Simulation summary

HSE06 (partly with r2SCAN force constants) + Boltzmann transport (3- and 4-phonon scattering) gives wurtzite ZnO (isotropic average) (remark: not checked against measurements) a lattice thermal conductivity at 300 K (isotopically pure) of 59.8 W/(m K).
r2SCAN+rVV10 gives an Ir adatom on a pseudomorphic monolayer of Cu on Ir(111) (remark: not checked against measurements; the added element's arrangement is assumed) a hopping diffusion barrier in the easiest direction of 0.146 eV and a barrier for exchange with a surface atom of 0.216 eV.
r2SCAN-D4//ωB97X-D3(BJ) predicts that the gas-phase dissociative ionization e⁻ + NbF4(NHMe) → NbF3(NHMe) + F⁺ + 2 e⁻ (remark: not checked against measurements) has a thermochemical threshold energy at 0 K of 23.11 eV.
harmonic transition-state theory on optB88-vdW//rev-vdW-DF2 gives the reaction Cu(hfac)2* → Cu(hfac)* + hfac* on Al-terminated θ-CuAl2(001) precovered with 2.7 C2H5 per nm² (1.83 nm² cell, hfac: hexafluoroacetylacetonate) (remark: the same calculation in rev-vdW-DF2 missed its lab check on clean surfaces' barriers; the surface itself rearranges; it may split as it lands; DFT didn't follow the whole path; may be too fast, as any rise to the separated fragments isn't counted) a log10 of the forward rate constant in s⁻¹ (200 °C) of 9.9, a log10 of the forward rate constant in s⁻¹ (300 °C) of 10.4 and a log10 of the forward rate constant in s⁻¹ (400 °C) of 10.7.
optB88-vdW//rev-vdW-DF2 gives dissociation of surface-bound cyclo[CH(SiH2)CHCHCHCH] into cyclo[CH(SiH)CHCHCHCH]* and H* on NbSi2(10-12) terminated by Si (remark: the same calculation in rev-vdW-DF2 missed its lab check) an activation barrier from the adsorbed reactant of 0.84 eV.
rev-vdW-DF2 gives Ti(HI)(NH)I on N/Ti-terminated TiN(100) a net Bader charge on the adsorbate of -0.35 e, a work function change on adsorption (one adsorbate per 1.07 nm²) of 0.72 eV and a highest harmonic wavenumber of the adsorbate of 3425 cm-1.
PBE0-D3(BJ) gives the gas-phase reaction AlH2(MeCp) → AlH + MeCpH (MeCpH: 1-methylcyclopentadiene) (remark: not checked against measurements) a reaction enthalpy at 298 K of 214.8 kJ/mol and a reaction entropy at 298 K and 1 bar of 144 J/(mol K).
ωB97X-D3(BJ) predicts that gaseous SiCl2(NEt2)⁺ (singlet, cation of: dichloro(diethylamido)silicon) has a Si-Cl distance (center to ligand) of 1.961 Å, a Si-N distance of 1.629 Å, a Cl-Si-Cl angle of 118 degrees and a Cl-Si-N angle of 121 degrees.
RPBE + dilute-defect thermodynamics with r2SCAN vibrations gives a Ta antisite on the Si site in TaSi2 in P6222, hexagonal (remark: not checked against measurements) a log10 of the equilibrium concentration per lattice site at 400 °C (stoichiometric crystal) of -21.5, a log10 of the equilibrium concentration per lattice site at 400 °C (0.2 at.% excess Si) of -37.3 and a log10 of the equilibrium concentration per lattice site at 400 °C (0.2 at.% excess Ta) of -2.7.
HSE06 predicts that O on P's site in zinc-blende GaP in F-43m (charge +1) has an on-site force constant of O (softest direction) of 4.4 eV/Å², an on-site force constant of O (intermediate direction) of 10.9 eV/Å² and an on-site force constant of O (stiffest direction) of 10.9 eV/Å².
r2SCAN+rVV10 gives platinum cluster containing 4 atoms, supported on molybdenum(110) (lowest-energy 3D or upright configuration) a shortest Pt-Pt distance within the cluster of 2.56 Å, a shortest distance to a surface Mo atom of 2.52 Å, a net Bader charge on the cluster of -2.27 e, a net Hirshfeld spin moment on the cluster of 0.0 μB and an adhesion energy against the free cluster frozen in this shape (positive if bound) of 15.19 eV.
HSE06 (relaxed in HSE06) + transition-state theory with r2SCAN prefactors predicts that O-site vacancy in 1:5 In:Zn amorphous oxide (cation atomic ratio) (structure 5, 150 atoms per cell) (remark: a learned potential made the glass; not checked against measurements; the highest saddle's energy is only estimated) has a log10 of the defect's diffusivity in cm²/s (charge +2, at 100 °C) of -18.8, a log10 of the defect's diffusivity in cm²/s (charge +2, at 200 °C) of -14.9, a log10 of the defect's diffusivity in cm²/s (charge +2, at 300 °C) of -12.4 and a log10 of the defect's diffusivity in cm²/s (charge +2, at 400 °C) of -10.7.
HSE06-D3(BJ)//r2SCAN+rVV10 with a CCSD(T) cluster correction predicts that the etch step H(g) → H (on its neighbour Si), with the surface's Si-Si parted (the first reaction of H• near the Si-Si back bond of (*Si)2(*SiH)SiH) on mono-H-terminated Si(100)-(2×1) (one H bonded to each dimer atom) (periodic surface cell, 1.18 nm² in area) (remark: not checked against measurements) has a reaction energy (from the separated reactants to the product) of -0.90 eV.
r2SCAN gives Cu at an interstitial site in wurtzite GaN (charge state +1) (remark: such values missed their lab check) an initial-state N 1s binding-energy shift from the perfect crystal (mean over 3 atoms 2.0 Å from the defect's centre) of 0.79 eV, an initial-state N 1s binding-energy shift from the perfect crystal (mean over 3 atoms 2.7 Å from the defect's centre) of 0.49 eV and an initial-state N 1s binding-energy shift from the perfect crystal (mean over 3 atoms 3.7 Å from the defect's centre) of 0.43 eV.
r2SCAN predicts that the a fault with a vector of about [0.44 -0.38 0.5], which began as the Ni-rich antiphase boundary on (2 1 0) with displacement vector 1/2[1 -1 1] in CsCl-type NiAl (remark: it slid to another displacement vector as it relaxed) has an excess volume per area (against the perfect crystal with as many atoms) of -0.08 Å, a shortest Al-Al distance of 2.68 Å, a shortest Al-Ni distance of 2.38 Å and a shortest Ni-Ni distance of 2.48 Å.
RPBE at r2SCAN's lattice gives a Si antisite on the C site complexed with a C interstitial in 4H-SiC in P63mc, hexagonal (4H polytype, charge 0, C1 symmetry, local vibrational mode: the 3rd highest of 3, mostly of atoms other than the defect's C, in a phonon gap) (remark: its lab check passed, but had no case like this) a harmonic wavenumber of 654 cm-1.
r2SCAN ΔSCF on r2SCAN+rVV10 geometries predicts that a Cl atom (bonded to Si; one of 2 alike) of intact adsorbed SiCl4 on clean (001)-oriented C54 TiSi2 surface (surface coverage 0.64 nm⁻²) (remark: not checked against measurements; the thin slab distorts; the surface is metastable, as it has a lower form; at best metastable, as a reacted form is lower) has an initial-state part of the Cl 2p3/2 shift (relative to Cl bonded to Si in gaseous SiCl4, after adding the adsorbate-free surface's work function) of 0.62 eV.
r2SCAN predicts that a free-standing 1.12 nm thick (111) film of RuAl in Pm-3m (13 atomic layers, both faces Al-terminated, with 6.5 Cl atoms/nm² adsorbed in an ordered layer on the top face) (remark: not checked against measurements) has an adsorption energy per Cl atom (against ½ Cl2, negative if bound, without zero-point energy) of -2.62 eV.
DLPNO-CCSD(T)/CBS//B3LYP-D4 plus ωB97M-V/SMD solvation with no outer waters and a literature proton hydration energy predicts that the dissociation C3H6O3 ⇌ C3H5O3⁻ + H⁺ in water (ligand, in any protonation state: L-lactate) (remark: the same calculation in ωB97M-V/SMD missed its lab check; the method's mean absolute error on like measurements is 3.2 log units) has a pKa at 25 °C of 6.1.
RPBE//rev-vdW-DF2 predicts that TiCl4/Al3Ti(110) (Al-terminated) (remark: the same calculation in rev-vdW-DF2 missed its lab check) has an adsorption energy (negative if bound) of -1.07 eV and a formation energy (against Ti(s), HCl(g) and H2(g)) of -5.74 eV.
B2GP-PLYP-D3(BJ)//ωB97X-D3(BJ) predicts that gaseous IrCl3Br (name: bromotrichloroiridium) (remark: not checked against measurements) has an anion vertical detachment energy of 4.53 eV.
PBEsol with a finer k-mesh on r2SCAN+rVV10 geometries predicts that a short-circuited capacitor of tetragonal P4mm KNbO3(001) with Ru-terminated RuAl(001) electrodes (monodomain ferroelectric of 17 cation planes with KO terminations, CsCl-type RuAl epitaxially strained to it, atomically sharp interfaces) (remark: the same calculation in HSE06 missed its lab check; the electrode is strained by up to 5.8%; sensitive to the k-mesh; carriers spilled into the film in r2SCAN+rVV10, so barriers and fields reflect a pinned band edge, not the interface) has an electron barrier (interface that the polarization points away from) of 0.06 eV, an electron barrier (interface that the polarization points toward) of -0.20 eV, a hole barrier (interface that the polarization points away from) of 1.49 eV and a hole barrier (interface that the polarization points toward) of 1.75 eV.
r2SCAN+rVV10 predicts that the reaction C2H3O2* + H2 → AcOH + H* at a full inhibitor layer of acetic acid (bound by AcOH + OH* → C2H3O2* + H2O; 3.4 per nm²) on amorphous SiO2 with 4.1 OH/nm² (1.45 nm² of surface per supercell) (remark: one patch of a glass that a learned potential made; the slab has a lower form) has a Bader charge of the reacting Si atom at the transition state of 3.28 e.
HSE06 ΔSCF gives an O atom (bonded to 1 Si at 1.60 Å and 1 In at 2.01 Å with an angle of 136°; 1.5 Å from the defect's centre; 1.1 Å into the amorphous SiO2 from the interface) at interstitial H (charge +1; at the interface) in a stack of amorphous SiO2/amorphous InGaZnO4 heterostructure (remark: atoms' shifts narrowly missed their lab check; one small model of the interface; includes a wider rearrangement of the stack; includes this model's interface dipole) a core-level O 1s binding-energy shift (relative to the mean line inside the amorphous InGaZnO4 without the defect) of 1.03 eV.
PBEsol gives Mn at the Σ3 (111)[1-10] symmetric tilt grain boundary in fcc Rh (one solute atom per 0.75 nm²) (remark: only its sign in r2SCAN was checked against measurements) a Rice-Wang change in the work of separation per solute atom (negative if embrittling) (solute at its most stable site on either fracture surface) of 0.07 eV.
r2SCAN gives Sb substituting for Si at the (110) stacking fault in WSi2 in I4/mmm, tetragonal (displacement vector 1/4[1-11]) a Bader charge of Sb (on the site nearest the fault plane) of -0.05 e, a distance from Sb to its nearest atom (on the site nearest the fault plane) of 2.645 Å, a Bader charge of Sb (far from the fault) of -0.04 e, a distance from Sb to its nearest atom (far from the fault) of 2.638 Å and a relaxation volume (far from the fault) of 9.5 Å³.
r2SCAN predicts that Mg on Hf's site next to a vacancy of O in monoclinic HfO2 in P21/c (charge 0, on the O site with 3 Hf at 2.04 to 2.14 Å) has a Bader charge of O (one atom 3.0 Å from the defect's centre, the higher in value of 2 sorts there) of -1.31 e, a Bader charge of O (one atom 3.1 Å from the defect's centre, the lower in value of 2 sorts there) of -1.37 e, a Bader charge of O (one atom 3.1 Å from the defect's centre, the higher in value of 2 sorts there) of -1.31 e, a Bader charge of O (one atom 3.2 Å from the defect's centre, the lower in value of 2 sorts there) of -1.38 e, a Bader charge of O (one atom 3.2 Å from the defect's centre, the higher in value of 2 sorts there) of -1.31 e and a Bader charge of Hf (one atom 3.3 Å from the defect's centre) of 2.60 e.
HSE06-D3(BJ)//r2SCAN+rVV10 gives the etch reaction CuCl2(s) + HI(g) → CuClI(g) + HCl(g) of bulk CuCl2 in C2/m (remark: only r2SCAN+rVV10 has a lab check's verdict) an overall reaction energy per atom removed of 1.70 eV.
rev-vdW-DF2 predicts that the reaction cyclo[CH2CH2CHCHCH]* → CpH* + H* on Si-terminated HfSi(210) (axes b < c < a) (remark: this method missed its lab check) has an activation barrier from the adsorbed reactant of 0.60 eV.
transition-state theory on PBE0-D3(BJ) gives the gas-phase reaction La(iPrCp)3 + H2O → La(iPrCp)2(OH) + iPrCpH (remark: not checked against measurements; the saddle lies below the separated products; the barrier from the reactants' complex may be much higher) a log10 of the rate per molecule in s⁻¹ under 100 Pa of the co-reactant (200 °C) of -0.8, a log10 of the rate per molecule in s⁻¹ under 100 Pa of the co-reactant (300 °C) of -0.2 and a log10 of the rate per molecule in s⁻¹ under 100 Pa of the co-reactant (400 °C) of 0.2.
a collision-limit estimate on CCSD(T)//PBE0-D3(BJ) predicts that the gas-phase reaction GaMe(OH)2 → GaMe(OH) + OH (remark: not checked against measurements) has a log10 of an upper bound on the high-pressure rate constant in s⁻¹ (200 °C) of -30.8, a log10 of an upper bound on the high-pressure rate constant in s⁻¹ (300 °C) of -22.2 and a log10 of an upper bound on the high-pressure rate constant in s⁻¹ (400 °C) of -16.2.
transition-state theory on optB88-vdW//r2SCAN+rVV10 gives tricarbonyl(trimethylenemethane)ruthenium adsorbed on a full inhibitor layer of 2,2,6,6-tetramethyl-3,5-heptanedione (enol) (bound by Hthd → C11H19O2* + ½ H2; 1.3 per nm²), less one molecule per cell, on clean (111) surface of copper (1.48 nm² of surface per supercell) (remark: not checked against measurements; the inhibitors move aside, over an unknown barrier; with estimated vibrations) a Arrhenius activation energy of molecular desorption (250 °C) of 0.78 eV, a log10 of the rate constant of molecular desorption in s⁻¹ (150 °C) of 8.3, a log10 of the rate constant of molecular desorption in s⁻¹ (250 °C) of 10.1 and a log10 of the rate constant of molecular desorption in s⁻¹ (350 °C) of 11.3.